[PBEsol + non-self-consistent spin-orbit coupling on rescaled r²SCAN geometries] RuSi (Pm-3m, No. 221), freestanding [111]-oriented nanowire, 0.87 nm in diameter,, wire stoichiometry Ru12Si12, 24 atoms in the 1D unit cell, temperature 300 K, axial current flow (remark: not checked against measurements): ballistic conductance = 6.87 G₀, ballistic conductance normalised to cross-sectional area = 0.907 ×10¹⁵ S/m², area-normalized ballistic conductance relative to bulk = 2.09, CRTA conductivity divided by the bulk value at identical τ = 0.694
[RPBE on rescaled r²SCAN geometries] TaC (Fm-3m, No. 225), freestanding [100]-oriented nanowire, 0.44 nm in diameter,, wire stoichiometry Ta3C3, 6 atoms in the 1D unit cell, temperature 300 K, axial current flow (remark: not checked against measurements; very sensitive to the Fermi level): ballistic conductance for a Fermi level shift of -0.2 eV = 1.00 G₀, ballistic conductance for a Fermi level shift of -0.1 eV = 1.00 G₀, ballistic conductance for a Fermi level shift of +0.1 eV = 1.99 G₀, ballistic conductance for a Fermi level shift of +0.2 eV = 2.79 G₀
[PBEsol + non-self-consistent spin-orbit coupling on rescaled r²SCAN geometries] Mo3Si (Pm-3n, No. 223), freestanding [110]-oriented nanowire, 0.64 nm in diameter,, wire stoichiometry Mo11Si4, 15 atoms in the 1D unit cell, temperature 300 K, axial current flow (remark: not checked against measurements; functionals differ widely on its moments; its moments gain little, and may vanish with more k-points): ballistic conductance = 1.98 G₀, ballistic conductance normalised to cross-sectional area = 0.490 ×10¹⁵ S/m², area-normalized ballistic conductance relative to bulk = 0.642, CRTA conductivity divided by the bulk value at identical τ = 0.170
[DFT (r2SCAN)] Mo3Al (Pm-3n, No. 223), freestanding [110]-oriented nanowire, 0.81 nm in diameter,, wire stoichiometry Al6Mo18, 24 atoms in the 1D unit cell, temperature 300 K, axial current flow (remark: not checked against measurements; magnetic here, unlike the bulk, perhaps spuriously; functionals differ widely on its moments; its moments gain little, and may vanish with more k-points; very sensitive to the Fermi level): ballistic conductance = 1.34 G₀, ballistic conductance normalised to cross-sectional area = 0.200 ×10¹⁵ S/m², area-normalized ballistic conductance relative to bulk = 0.403, CRTA conductivity divided by the bulk value at identical τ = 0.0982, ratio of majority-spin to total ballistic conductance = 42 %
[PBEsol on rescaled r²SCAN geometries] ZrSi2 (Cmcm, No. 63), freestanding [100]-oriented nanowire, 0.42 nm in diameter,, wire stoichiometry ZrSi2, 3 atoms in the 1D unit cell, temperature 300 K, axial current flow (remark: not checked against measurements; another spin state competes): ballistic conductance = 1.84 G₀, ballistic conductance normalised to cross-sectional area = 1.07 ×10¹⁵ S/m², area-normalized ballistic conductance relative to bulk = 3.13, CRTA conductivity divided by the bulk value at identical τ = 2.04, ratio of majority-spin to total ballistic conductance = 73 %
[PBEsol on rescaled r²SCAN geometries] RhSi (Pnma, No. 62), freestanding [100]-oriented nanowire, 0.94 nm in diameter,, wire stoichiometry Rh14Si14, 28 atoms in the 1D unit cell, temperature 300 K, axial current flow (remark: not checked against measurements; partly reconstructed from the ideal cut): ballistic conductance for a Fermi level shift of -0.2 eV = 2.49 G₀, ballistic conductance for a Fermi level shift of -0.1 eV = 1.25 G₀, ballistic conductance for a Fermi level shift of +0.1 eV = 3.01 G₀, ballistic conductance for a Fermi level shift of +0.2 eV = 1.78 G₀
[PBEsol on rescaled r²SCAN geometries] Cu2Al3 (P-3m1, No. 164), freestanding [0001]-oriented nanowire, 0.43 nm in diameter,, wire stoichiometry Al3Cu2, 5 atoms in the 1D unit cell, temperature 300 K, axial current flow (remark: not checked against measurements): ballistic conductance for a Fermi level shift of -0.2 eV = 1.02 G₀, ballistic conductance for a Fermi level shift of -0.1 eV = 1.49 G₀, ballistic conductance for a Fermi level shift of +0.1 eV = 1.98 G₀, ballistic conductance for a Fermi level shift of +0.2 eV = 1.57 G₀
[DFT (r2SCAN)] Ta2Si (I4/mcm), free-standing 0.49 nm diameter [001] nanowire, 6 atoms per repeat, as Ta4Si2, 300 K, current along the wire (remark: not checked against measurements; magnetic here, unlike the bulk, perhaps spuriously; another spin state competes): ballistic conductance for a Fermi level shift of -0.2 eV = 1.52 G₀, ballistic conductance for a Fermi level shift of -0.1 eV = 0.834 G₀, ballistic conductance for a Fermi level shift of +0.1 eV = 0.925 G₀, ballistic conductance for a Fermi level shift of +0.2 eV = 1.11 G₀
[PBEsol on rescaled r²SCAN geometries] Ru2Al3 (I4/mmm, No. 139), freestanding [100]-oriented nanowire, 0.92 nm in diameter,, wire stoichiometry Al9Ru6, 15 atoms in the 1D unit cell, temperature 300 K, axial current flow (remark: not checked against measurements): ballistic conductance for a Fermi level shift of -0.2 eV = 8.19 G₀, ballistic conductance for a Fermi level shift of -0.1 eV = 6.74 G₀, ballistic conductance for a Fermi level shift of +0.1 eV = 6.80 G₀, ballistic conductance for a Fermi level shift of +0.2 eV = 6.15 G₀
[PBEsol on rescaled r²SCAN geometries] Al2Sc (Fd-3m), free-standing 0.62 nm diameter [110] nanowire, 9 atoms per repeat, as Al6Sc3, 300 K, current along the wire (remark: not checked against measurements; functionals differ widely on its moments): ballistic conductance = 2.06 G₀, ballistic conductance normalised to cross-sectional area = 0.530 ×10¹⁵ S/m², area-normalized ballistic conductance relative to bulk = 0.973, CRTA conductivity divided by the bulk value at identical τ = 0.690, relative contribution of the higher-conductance spin channel to the ballistic conductance = 50 %
[DFT (r2SCAN)] NbP (I41md, No. 109), freestanding [110]-oriented nanowire, 1.58 nm in diameter,, wire stoichiometry Nb29P29, 58 atoms in the 1D unit cell, temperature 300 K, axial current flow (remark: not checked against measurements; partly reconstructed from the ideal cut; magnetic here, unlike the bulk, perhaps spuriously; functionals differ widely on its moments): ballistic conductance = 4.02 G₀, ballistic conductance normalised to cross-sectional area = 0.158 ×10¹⁵ S/m², area-normalized ballistic conductance relative to bulk = 2.39, CRTA conductivity divided by the bulk value at identical τ = 0.829, ratio of majority-spin to total ballistic conductance = 54 %
[PBEsol + non-self-consistent spin-orbit coupling on rescaled r²SCAN geometries] PdSi (Pnma, No. 62), freestanding [100]-oriented nanowire, 0.73 nm in diameter,, wire stoichiometry Pd8Si8, 16 atoms in the 1D unit cell, temperature 300 K, axial current flow (remark: not checked against measurements; partly reconstructed from the ideal cut): ballistic conductance for a Fermi level shift of -0.2 eV = 3.19 G₀, ballistic conductance for a Fermi level shift of -0.1 eV = 3.11 G₀, ballistic conductance for a Fermi level shift of +0.1 eV = 3.42 G₀, ballistic conductance for a Fermi level shift of +0.2 eV = 2.10 G₀
[RPBE on rescaled r²SCAN geometries] ScAl (Pm-3m, No. 221), freestanding [110]-oriented nanowire, 1.36 nm in diameter,, wire stoichiometry Al18Sc18, 36 atoms in the 1D unit cell, temperature 300 K, axial current flow (remark: not checked against measurements; functionals differ widely on its moments): ballistic conductance for a Fermi level shift of -0.2 eV = 3.31 G₀, ballistic conductance for a Fermi level shift of -0.1 eV = 3.42 G₀, ballistic conductance for a Fermi level shift of +0.1 eV = 3.96 G₀, ballistic conductance for a Fermi level shift of +0.2 eV = 4.19 G₀
[DFT (r2SCAN)] Al3Zr (I4/mmm, No. 139), freestanding [110]-oriented nanowire, 0.79 nm in diameter,, D023, Al12Zr4 per 16-atom repeat, 300 K, conduction along the wire (remark: not checked against measurements; magnetic here, unlike the bulk, perhaps spuriously; another spin state competes): ballistic conductance for a Fermi level shift of -0.2 eV = 3.71 G₀, ballistic conductance for a Fermi level shift of -0.1 eV = 2.72 G₀, ballistic conductance for a Fermi level shift of +0.1 eV = 3.58 G₀, ballistic conductance for a Fermi level shift of +0.2 eV = 4.01 G₀
[PBEsol on rescaled r²SCAN geometries] W2N (I41/amd, No. 141), freestanding [110]-oriented nanowire, 0.48 nm in diameter,, wire stoichiometry W6N3, 9 atoms in the 1D unit cell, temperature 300 K, axial current flow (remark: not checked against measurements; partly reconstructed from the ideal cut; functionals differ widely on its moments): ballistic conductance = 1.14 G₀, ballistic conductance normalised to cross-sectional area = 0.497 ×10¹⁵ S/m², area-normalized ballistic conductance relative to bulk = 0.548, CRTA conductivity divided by the bulk value at identical τ = 0.345
[RPBE on rescaled r²SCAN geometries] CuAl2 (I4/mcm, No. 140), freestanding [001]-oriented nanowire, 1.72 nm in diameter,, wire stoichiometry Al52Cu26, 78 atoms in the 1D unit cell, temperature 300 K, axial current flow (remark: not checked against measurements): ballistic conductance for a Fermi level shift of -0.2 eV = 14.2 G₀, ballistic conductance for a Fermi level shift of +0.2 eV = 12.9 G₀
[RPBE on rescaled r²SCAN geometries] Pd2Al3 (P-3m1, No. 164), freestanding [10-10]-oriented nanowire, 0.44 nm in diameter,, wire stoichiometry Al4Pd3, 7 atoms in the 1D unit cell, temperature 300 K, axial current flow (remark: not checked against measurements; partly reconstructed from the ideal cut; run without spin, though it may be magnetic): ballistic conductance = 1.55 G₀, ballistic conductance normalised to cross-sectional area = 0.766 ×10¹⁵ S/m², area-normalized ballistic conductance relative to bulk = 1.37, CRTA conductivity divided by the bulk value at identical τ = 1.17
[RPBE on rescaled r²SCAN geometries] Os2Al3 (I4/mmm), free-standing 1.34 nm diameter [100] nanowire, 32 atoms per repeat, as Al19Os13, 300 K, current along the wire (remark: not checked against measurements; functionals differ widely on its moments; its moments gain little, and may vanish with more k-points): ballistic conductance = 11.8 G₀, ballistic conductance normalised to cross-sectional area = 0.635 ×10¹⁵ S/m², area-normalized ballistic conductance relative to bulk = 1.18, CRTA conductivity divided by the bulk value at identical τ = 0.859
[RPBE on rescaled r²SCAN geometries] Ni2Al3 (P-3m1, No. 164), freestanding [2-1-10]-oriented nanowire, 0.85 nm in diameter,, wire stoichiometry Al10Ni7, 17 atoms in the 1D unit cell, temperature 300 K, axial current flow (remark: not checked against measurements): ballistic conductance for a Fermi level shift of -0.2 eV = 3.53 G₀, ballistic conductance for a Fermi level shift of -0.1 eV = 3.31 G₀, ballistic conductance for a Fermi level shift of +0.1 eV = 5.16 G₀, ballistic conductance for a Fermi level shift of +0.2 eV = 4.85 G₀
[RPBE on rescaled r²SCAN geometries] PtAl2 (Fm-3m, No. 225), freestanding [100]-oriented nanowire, 0.94 nm in diameter,, wire stoichiometry Al16Pt8, 24 atoms in the 1D unit cell, temperature 300 K, axial current flow (remark: not checked against measurements): ballistic conductance for a Fermi level shift of -0.2 eV = 3.04 G₀, ballistic conductance for a Fermi level shift of -0.1 eV = 3.96 G₀, ballistic conductance for a Fermi level shift of +0.1 eV = 6.65 G₀, ballistic conductance for a Fermi level shift of +0.2 eV = 6.96 G₀
[RPBE on rescaled r²SCAN geometries] Al3Hf (I4/mmm, No. 139), freestanding [110]-oriented nanowire, 0.56 nm in diameter,, tI8 D0₂₂ lattice, 8 atoms per period, as Al6Hf2, at 300 K, current parallel to the wire (remark: not checked against measurements; partly reconstructed from the ideal cut; functionals differ widely on its moments): ballistic conductance = 2.62 G₀, ballistic conductance normalised to cross-sectional area = 0.807 ×10¹⁵ S/m², area-normalized ballistic conductance relative to bulk = 1.78, CRTA conductivity divided by the bulk value at identical τ = 1.90, ratio of majority-spin to total ballistic conductance = 75 %
[DFT (r2SCAN)] TaN (Fm-3m), free-standing 0.59 nm diameter [110] nanowire, 8 atoms per repeat, as Ta4N4, 300 K, current along the wire (remark: not checked against measurements; magnetic here, unlike the bulk, perhaps spuriously): ballistic conductance = 2.00 G₀, ballistic conductance normalised to cross-sectional area = 0.566 ×10¹⁵ S/m², area-normalized ballistic conductance relative to bulk = 0.344, CRTA conductivity divided by the bulk value at identical τ = 0.237, relative contribution of the higher-conductance spin channel to the ballistic conductance = 50 %
[DFT (r2SCAN)] HfSi2 (Cmcm, No. 63), freestanding [001]-oriented nanowire, 0.41 nm in diameter,, wire stoichiometry HfSi2, 3 atoms in the 1D unit cell, temperature 300 K, axial current flow (remark: not checked against measurements; magnetic here, unlike the bulk, perhaps spuriously; functionals differ widely on its moments; another spin state competes; very sensitive to the Fermi level): ballistic conductance for a Fermi level shift of -0.2 eV = 1.32 G₀, ballistic conductance for a Fermi level shift of -0.1 eV = 1.26 G₀, ballistic conductance for a Fermi level shift of +0.1 eV = 0.570 G₀, ballistic conductance for a Fermi level shift of +0.2 eV = 0.505 G₀
[RPBE on rescaled r²SCAN geometries] Ti (P63/mmc), free-standing 0.58 nm diameter [0001] nanowire, 7 atoms per repeat, 300 K, current along the wire (remark: not checked against measurements; partly reconstructed from the ideal cut; a lower magnetic state may have been missed): ballistic conductance for a Fermi level shift of -0.2 eV = 1.16 G₀, ballistic conductance for a Fermi level shift of -0.1 eV = 0.993 G₀, ballistic conductance for a Fermi level shift of +0.1 eV = 1.40 G₀, ballistic conductance for a Fermi level shift of +0.2 eV = 1.07 G₀